{"compound": "TiO2 in the rutile structure with Ti partially replaced by Y and W (2 and 1, respectively, in 16 formula units)", "system": "lowest arrangement found, stress-free, space group P1, the ideal rutile cell's axes a ≤ b, single domain at 0 K and fixed strain", "method": "r2SCAN+rVV10 with PBEsol's Born charges and ε∞", "remark": "this method missed its lab check; the rutile cell can't hold a distortion that may lower it; the cell is polar, so this may be a frozen ferroelectric's response; undoped rutile TiO2 comes out much too soft", "mean static permittivity": 163, "static permittivity along a": 160, "static permittivity along b": 136, "static permittivity along c": 194}
{"compound": "polar orthorhombic (Pca21) Hf0.5Zr0.5O2 with Gd on 6.25% of the cation sites, Ti on 3.12% of the cation sites and compensating vacancies on 1.56% of the O sites", "system": "stress-free, one quasi-random Zr15Hf14Gd2TiO63 cell", "method": "r2SCAN+rVV10", "mean static permittivity (at fixed strain)": 24.8, "static permittivity along the long axis a (at fixed strain)": 20.7, "static permittivity along b (at fixed strain)": 25.4, "static permittivity along the polar axis c (at fixed strain)": 28.2}
{"compound": "monoclinic (P21/c) ZrO2 with Sr on 6.25% of the cation sites and W on 6.25% of the cation sites", "system": "stress-free, one quasi-random Zr28Sr2W2O64 cell", "method": "PBEsol", "mean static permittivity (at fixed strain)": 22.6, "lowest principal static permittivity (at fixed strain)": 18.3, "middle principal static permittivity (at fixed strain)": 23.9, "highest principal static permittivity (at fixed strain)": 25.7}
{"compound": "S-doped monoclinic HfO2 (P21/c) with S on 1.56% of anion sites", "system": "stress-free, Hf32O63S cell", "method": "r2SCAN+rVV10", "mean static permittivity (at fixed strain)": 17.9, "lowest principal static permittivity (at fixed strain)": 14.8, "middle principal static permittivity (at fixed strain)": 18.6, "highest principal static permittivity (at fixed strain)": 20.5}
{"compound": "perovskite SrZrO3 supercell of 8 formula units with 1 Sr replaced by Zr and another 1 Sr removed", "system": "lowest arrangement found, stress-free, space group Pmm2, pseudocubic axes a ≤ b ≤ c, single domain at 0 K and fixed strain", "method": "PBEsol", "remark": "the same calculation in r2SCAN+rVV10 missed its lab check; the cell is polar, so this may be a frozen ferroelectric's response", "mean static permittivity": 39.1, "static permittivity along a": 54.9, "static permittivity along b": 31.7, "static permittivity along c": 30.6}
{"compound": "tetragonal (P42/nmc) HfO2 with Ca on 3.12% of the cation sites and Mo on 3.12% of the cation sites", "system": "stress-free, one quasi-random Hf30CaMoO64 cell", "method": "r2SCAN+rVV10", "remark": "this method missed its lab check; linear only in small fields", "mean static permittivity (at fixed strain)": 45.2, "lowest principal static permittivity (at fixed strain)": 19.9, "middle principal static permittivity (at fixed strain)": 55.1, "highest principal static permittivity (at fixed strain)": 60.5}
{"compound": "Sr- and Mo-codoped o-HfO2 (Pca2₁), Sr at 3.12% and Mo at 3.12% of the cation sublattice", "system": "stress-free, one quasi-random Hf30SrMoO64 cell", "method": "HSE06", "mean static permittivity (at fixed strain)": 23.3, "static permittivity along the long axis a (at fixed strain)": 19.6, "static permittivity along b (at fixed strain)": 25.0, "static permittivity along the polar axis c (at fixed strain)": 25.3}
{"compound": "Ho-doped tetragonal (P42/nmc) ZrO2 with Ho on 12.5% of cation sites and compensating vacancies on 3.12% of O sites", "system": "stress-free, one quasi-random Zr28Ho4O62 cell", "method": "r2SCAN", "remark": "the same calculation in r2SCAN+rVV10 missed its lab check", "mean static permittivity (at fixed strain)": 35.7, "lowest principal static permittivity (at fixed strain)": 29.4, "middle principal static permittivity (at fixed strain)": 35.9, "highest principal static permittivity (at fixed strain)": 41.7}